Formula; Space group; Theory; Net moment [μB per atom]
Sb2O5; C2/c; r2SCAN+rVV10; 0.00